First-principles data

- Mo3Cr3B4 (molybdenum chromium boride) (Amm2): r²SCAN average Bader volume per Mo atom 12.6 Å³, average Bader volume per Cr atom 9.6 Å³, average Bader volume per B atom 8.9 Å³
- Ca2LaPt3 (Cmmm): r²SCAN stiffness coefficient c44 27.4 GPa, stiffness coefficient c55 26.5 GPa, stiffness coefficient c66 33.2 GPa